Calculated properties

| Formula | Symmetry | System | Method | Remark | Work function [eV] |
|---|---|---|---|---|---|
| Fe2CrV(110) slab | F-43m | thickness t = 8.0 Å | AM05 | doubtful | 4.58 |
| Sn4AuNi2(10-11) slab | R-3m | thickness t = 7.2 Å | r2SCAN+rVV10 | - | 4.48 |